In3GaAs2Sb2 [Amm2] was studied in N12 (remark: without LO-TO splitting), where its highest zone-center phonon frequency equals 207 cm-1.
SnEu₂SeTe₂ [Immm] was studied in r2SCAN, where its computed band gap equals 0.0 eV.